Calculated properties

PBEsol run on Ti2CoSi2 (space group P4/mbm) finished: formation enthalpy = -0.8 eV per atom
PBEsol run on Sn₂SiSe₃S (space group Cm), Cm order with 33% unlike pairs finished: formation enthalpy = -0.4 eV per atom
r²SCAN run on HfIr₈ (space group I4/mmm) finished: formation enthalpy = -0.3 eV per atom
HSE06 run on NaSb3O4Br2 (space group Amm2) finished: formation enthalpy = -1.3 eV per atom
LDA run on MgIr₂N₆ (space group Cmmm) (remark: doubtful: it includes the strain energy of another functional's geometry) finished: formation enthalpy = 0.7 eV per atom
MS0 run on PbMgSnS₃ (space group P3m1) finished: formation enthalpy = -0.7 eV per atom
PBEsol run on Ta₂O₅ (space group Cmmm) finished: formation enthalpy = -2.9 eV per atom; vs observed: Ta2O5 (phase not stated): formation enthalpy -2027 kJ/mol
TPSS run on PbSi₄C₅ (space group Cm) (remark: doubtful: it includes the strain energy of another functional's geometry) finished: formation enthalpy = 0.1 eV per atom
r2SCAN+D3(BJ) run on C₁₄F₈S₂ (space group P2₁/c) finished: formation enthalpy = -0.6 eV per atom
PBEsol run on Sc₃Ru₄Sb (space group R-3m) finished: formation enthalpy = -0.5 eV per atom
PBEsol run on Zr₃PdSi₃ (space group C2/m) finished: formation enthalpy = -1.0 eV per atom
PBEsol run on Hg4SeS3 (space group Cmmm) finished: formation enthalpy = -0.1 eV per atom
HSE06 run on Be₂Zn₃S₅ (space group R3m) (remark: doubtful: it includes the strain energy of another functional's geometry) finished: formation enthalpy = -1.0 eV per atom
HSE06 run on SrNi₂GaAl (space group I-4m2) (remark: doubtful: it includes the strain energy of another functional's geometry) finished: formation enthalpy = -0.3 eV per atom
PBEsol run on ordered Ga₁.₅Al₀.₅NAs (space group Pm) finished: formation enthalpy = -0.3 eV per atom
PBEsol run on PbSnCdSe₃ (space group Imm2) finished: formation enthalpy = -0.5 eV per atom